DFT results

HSE06 run on alpha-quartz SiO2 (space group P3221), C on O's site next to interstitial K, net spin 1 μB at charge +2 and 2 μB at charge +1, in a metastable form at charge +1 (remark: it has rearranged away from the named sites; a lower electronic state was found; the carrier changes its orbital on the way; one vibration describes it poorly; such barriers missed their lab check, and real ones can be far lower) finished: Marcus capture barrier (electron capture at charge +2) = 0.50 eV, classical capture barrier from the configuration-coordinate curves (hole capture at charge +1) = 0.13 eV, Marcus capture barrier (hole capture at charge +1) = 0.21 eV
LAK on r2SCAN geometries run on amorphous In2O3, In atom (bonded to 6 O; 2.48 Å from the defect) at an O vacancy holding one H (charge +1; as H on metal; the missing O was bonded to 4 In; nearest metals In at 2.0 Å, In at 2.4 Å, In at 2.5 Å, In at 2.6 Å and In at 3.4 Å) (remark: such values missed their lab check, which had only other elements; a learned potential made the glass) finished: quadrupole coupling C_Q of ¹¹⁵In = 319 MHz
rev-vdW-DF2//r2SCAN+rVV10 run on clean cation-polar (A) GaAs(111)-2×2 surface, reaction PH2C(CH3)3(g) → PHC(CH3)3* + H* (dissociative adsorption; PHC(CH3)3 goes to the Ga atom and H to the As atom) at two bonded surface atoms (bare Ga and bare As), lateral cell area of 1.66 nm² (remark: not checked against measurements) finished: adsorption energy before reaction (negative if bound) = -0.76 eV, reaction energy (from the separated reactants to the product) = -0.20 eV
HSE06-D3(BJ)//r2SCAN+rVV10 run on hydroxylated hexagonal-phase La2O3 (0001) (OH coverage = 10.0 nm⁻²), reaction OH* + AcOH → OAc* + H2O (surface group's replacement), lateral cell area of 1.20 nm² (remark: not checked against measurements; the product isn't quite the equation's) finished: reaction energy (from the separated reactants to the separated products) = -0.88 eV, reaction energy (from the separated reactants to the adsorbed products, before desorption) = -1.29 eV, desorption energy of the gaseous product = 0.42 eV
ωB97M-V//r2SCAN+rVV10 run on sixfold-coordinated site on ScF3(100), reaction Sc* + 3 F* + 2 pyridine(g) → Sc vacancy + ScF3(py)2(g) (py = pyridine) at a top Sc atom (originally bonded to 6 F), A = 1.62 nm² per surface cell (remark: not checked against measurements; includes a rearrangement of the surface; the vacancy's form may be peculiar to r2SCAN+rVV10) finished: overall reaction energy per atom removed = 1.91 eV
RPBE on rescaled r2SCAN geometries run on hexagonal TaSi2 (space group P6_222, hexagonal), point defect N_i, NH3 and H2 partial pressures of 1 bar each, compound formation neglected (remark: not checked against measurements) finished: log10 of the solubility in N atoms per host atom (100 °C) = -35.1, log10 of the solubility in N atoms per host atom (400 °C) = -19.0, log10 of the solubility in N atoms per host atom (800 °C) = -11.4
ωB97M-V/SMD//B3LYP-D4 run on second transition state in the aqueous cleavage of the Si-H bond of Si(SiH3)2F-H (a cluster model of silicon) by OH⁻ with N(CH3)4⁺, 3 further explicit waters, etchant at 1 mol/L, its parts already together, associative path; at this point: Si-H breaks and 2 H transfers finished: Si-H Wiberg bond order (bond to the leaving group) = 0.20, intrinsic atomic orbital charge on the central Si = 1.04 e, intrinsic atomic orbital charge on the leaving H = -0.30 e
PBEsol + Kubo-Greenwood run on orthorhombic YSi (space group Cmcm, orthorhombic), randomly located silicon vacancy defects (V_Si), 12% of Si sites or 6.2 defects per 100 total sites, initial magnetic moments parallel, no phonons, isotropic average (remark: relaxed without spin) finished: residual resistivity of one spin channel alone (spin parallel to the starting moments) = 270 μΩ cm, residual resistivity of one spin channel alone (spin antiparallel to the starting moments) = 270 μΩ cm